Simulation summary

With ωB97M-V//r²SCAN+rVV10, we obtain for the reaction [C2H3O2]* + Hf(NO3)4 → NO3* + [C2H3O2]Hf(NO3)3 at a full inhibitor layer of acetic acid (bound by AcOH + NH2* → C2H3O2* + NH3; 4.3 per nm²) on amorphous Si3N4 with surface densities of 4.3 NH2 and 4.3 NH per nm² (lateral cell area: 1.16 nm²) (remark: not checked against measurements; its edge-sharing tetrahedra may be unusually reactive; one patch of a glass that a learned potential made; the slab has a lower form) a reaction energy (from the separated reactants to the separated products) of 1.00 eV. Calculations on the reaction Mo((CH3)3CN)(N(CH3)2)* → Mo(N(CH3)2)* + (CH3)3CN* on Mo/N-terminated β-Mo2N(001) with harmonic transition-state theory on optB88-vdW//rev-vdW-DF2 (remark: the same calculation in rev-vdW-DF2 missed its lab check on barriers; the program warned about an electronic state; a much lower path may exist; an earlier saddle may be higher) yield a log10 of the forward rate constant in s⁻¹ (200 °C) of -3.4, a log10 of the forward rate constant in s⁻¹ (300 °C) of -0.5 and a log10 of the forward rate constant in s⁻¹ (400 °C) of 1.5. With rev-vdW-DF2 on r²SCAN+rVV10 geometries, we obtain for the reaction Si-O + NH3 → Si-NH2 + H-O of one molecule with one Si-O bond in amorphous SiO2 network (attack on Si bonded to 4 O, cleaving one typical 1.63 Å bond to O that bridges 2 Si at 126°) (remark: not checked against measurements; a learned potential made the glass; other bonds change too) an energy of the molecule beside the bond before it reacts (relative to the free gas and the empty glass) of -0.17 eV. With DD-PBE0 on r²SCAN geometries, we obtain for Na interstitial in a-Zn2SiO4 (Fermi level at the middle of the band gap) (remark: not checked against measurements; a learned potential made the glass) a most stable charge state of 1 e. With HSE06 ΔSCF on r²SCAN+rVV10 geometries, we obtain for a surface Al atom (bonded to 3 O, and to P of the adsorbate; 0.3 Å above the adsorbate-free surface's top heavy atom) beside intact adsorbed PH3 on clean α-Al2O3(0001) surface (at a coverage of 0.73/nm²) (remark: its lab check passed, but had no case like this) a core-level Al 2p3/2 binding-energy shift (relative to the substrate's own line) of -0.18 eV. Calculations on an anatase cell of 16 TiO2 units with 1 of its titanium atoms replaced by germanium (P-4m2, stress-free, parent anatase axes with a ≤ b) with LDA (remark: the same calculation in r2SCAN+rVV10 missed its lab check) yield a soft-mode frequency along a of 252 cm-1, a soft-mode frequency along b of 252 cm-1, a soft-mode frequency along c of 343 cm-1, a soft-mode share of the ionic permittivity along a of 0.56, a soft-mode share of the ionic permittivity along b of 0.56 and a soft-mode share of the ionic permittivity along c of 0.18. Calculations on Si nitride Si-N bond cleavage by HF + H3O⁺ (SiF3-NH2 cluster, water as solvent) (3 further explicit waters, etchant at 1 mol/L, its parts already together, a second alternative to the lowest path found, associative path) with r²SCAN-D4/SMD//B3LYP-D4 (remark: this method missed its lab check; rough, as a constrained structure stands in for a saddle; ωB97M-V's Si-N barriers are far below those from measured etch rates) yield a Gibbs energy barrier at 25 °C (largest rise from the reactants or any minimum reached first) of 71.6 kJ/mol. Calculations on a slab model of the orthorhombic Pca21 ZrO2 (101) surface (free-standing, 8 cation layers) (polar c axis, 1 O replaced by 2 Cl apiece on each surface per 37 Å² cell, faces labeled by the as-cut polarization) with r²SCAN+rVV10 (remark: not checked against measurements; the film left that phase as it relaxed, and what it became depends on the search) yield a mean cation Bader charge in cation layer 1 (counted from the polarization's positive face) of 2.61 e, a mean cation Bader charge in cation layer 2 (counted from the polarization's positive face) of 2.66 e, a mean cation Bader charge in cation layer 3 (counted from the polarization's positive face) of 2.68 e, a mean cation Bader charge in cation layer 4 (counted from the polarization's positive face) of 2.68 e, a mean cation Bader charge in cation layer 5 (counted from the polarization's positive face) of 2.68 e and a mean cation Bader charge in cation layer 6 (counted from the polarization's positive face) of 2.68 e. With ωB97M-V//ωB97X-D3(BJ), we obtain for the gas-phase dissociative electron attachment e⁻ + SiMe3(OEt) → SiMe3⁻ + OEt (remark: not checked against measurements; a structure keeps a stray imaginary mode) a thermochemical threshold energy at 0 K of 4.13 eV. Calculations on V migration by the vacancy mechanism in hcp Ru (P63/mmc) (path: the lowest for long-range travel, on Ru's site, paired with a vacancy of Ru) with PBEsol (remark: a rival form or path lies close; this method missed its lab check) yield a lowest principal value of the saddle's elastic dipole less the ground state's orientation average (positive if it expands the crystal) of -0.1 eV, a middle principal value of the saddle's elastic dipole less the ground state's orientation average (positive if it expands the crystal) of 1.0 eV and a highest principal value of the saddle's elastic dipole less the ground state's orientation average (positive if it expands the crystal) of 11.7 eV. With PBEsol, we obtain for Gd-Ta co-doped m-ZrO2 (P21/c), 6.25 cat% Gd and 6.25 cat% Ta (stress-free, Zr28Gd2Ta2O64 SQS supercell, one configuration) (remark: not checked against measurements) a shortest edge of the pseudocubic cell of 5.139 Å, a middle edge of the pseudocubic cell of 5.223 Å and a longest edge of the pseudocubic cell of 5.303 Å. Calculations on CH3CCHC(CH3)O(a) → CH3CCH(a) + CH3CO(a) at the Si-terminated CoSi2(111) surface with r²SCAN+rVV10//rev-vdW-DF2 (remark: the same calculation in rev-vdW-DF2 missed its lab check) yield an activation barrier from the adsorbed reactant of 0.37 eV. Calculations on the H–vacancy complex (H_i–Va_B) in h-BN (No. 194) (at the measured lattice, charge 0, spin 1, about C2v symmetry, nucleus: B with 3 N at 1.40 to 1.45 Å, 1.4 Å from the atom with the most spin, mean of 2 alike, the higher in isotropic coupling's size of 2 such) with HSE06 (remark: in a test radical the isotropic part was over 25% off the all-electron value) yield a principal ¹¹B hyperfine value (smallest in size) of -0.28 MHz, a principal ¹¹B hyperfine value (middle in size) of -8.91 MHz, a principal ¹¹B hyperfine value (largest in size) of -12.4 MHz and a core-polarization part of the isotropic ¹¹B hyperfine coupling of 0.15 MHz. With LAK on r²SCAN geometries, we obtain for an O atom (bonded to 1 In and 4 Zn; to 1 In and 3 Zn without the defect; 3.77 Å from the defect) at an O vacancy holding one H (charge +1; as H on metal; the missing O was bonded to 2 In and 2 Zn; nearest metals In at 2.1 Å, Zn at 2.2 Å, In at 2.5 Å, Zn at 2.7 Å and Zn at 2.7 Å) in amorphous oxide of In and Zn in the atomic ratio 1:3 (remark: such values missed their lab check; a learned potential made the glass) a quadrupole coupling C_Q of ¹⁷O of 3.43 MHz. Calculations on calcium- and zirconium-codoped wurtzite AlN, with 16.7% and 16.7% of cation sites occupied, respectively (stress-free, Al32Ca8Zr8N48 SQS supercell, one configuration) with PBEsol yield a longitudinal sound speed along c at open circuit of 7.92 km/s. With scalar-relativistic Hartree-Fock, we obtain for the Na + Si system (two neutral atoms in free space) (lowest electronic state found, head-on collision, vs. center-of-mass energy) (remark: not checked against measurements) a distance of closest approach (at 1 eV) of 1.994 Å, a distance of closest approach (at 3 eV) of 1.789 Å, a distance of closest approach (at 10 eV) of 1.423 Å, a distance of closest approach (at 30 eV) of 1.069 Å, a distance of closest approach (at 100 eV) of 0.792 Å and a distance of closest approach (at 300 eV) of 0.583 Å.